First-principles data

HfZr5N6 (C2/m, no. 12), uniaxially strained by +0.5% along [001] | GGA-PBE | unit-cell edge length a: 5.599 angstrom | unit-cell parameter b: 9.707 angstrom | unit cell dimension c: 5.633 angstrom | calculated density: 8.270 g/cm³ | average nearest-neighbor distance: 2.276 angstrom | minimum first-shell coordination distance d_min of N: 2.264 angstrom
CuAlSe2 (R-3m) | GGA-PBEsol | lowest optical-branch frequency at the BZ center (negative for an imaginary mode): 74.34 cm^-1 | mean high-frequency relative permittivity: 7.919 | n∞ (orientational average): 2.814 [measured: CuAlSe2 (I-42d): electronic permittivity 6.3 (298 K, from refractive index squared); CuAlSe2 (chalcopyrite, I-42d): refractive index 2.6]
KNbSe3 (R3m, no. 160) | r²SCAN | hole conductivity effective mass (directional harmonic mean): 0.517 m0
rocksalt titanium nitride (Fm-3m, no. 225), uniaxial strain ∥ [111]: -3.6%, transverse dimensions constant | MEAM (force field) | strain energy: 19.18 meV/atom | longitudinal stress in uniaxial tension (+) or compression (−): -18.25 GPa